DFT results

Calculations on chromium gallium carbide (space group R-3m, No. 166) (double counting: fixed, bands: r2scan, kelvin: 600) with r2SCAN+DMFT at 600 K with a fixed double counting yield a DMFT magnetic-ion character of the band-edge states (lesser of the two edge values, 0 if there is no gap or a broad band defines it) of 0.00 %. Calculations on a (0001) slab of MoP2S2 (space group P-3m1, No. 164) with r2SCAN+rVV10 yield a surface energy per unit area of 0.1 J/m2. With r2SCAN+rVV10, we obtain for CoRhSbAs3 (space group P21/c) (no spin) an average volume per atom of 17 Å³/atom. Calculations on CuPbO2 (space group Imma, No. 74) with r2SCAN+U yield a mass per unit volume of 8.82 g/cm³ and a signed distance to the hull of all other phases (positive above) of 38 meV per atom.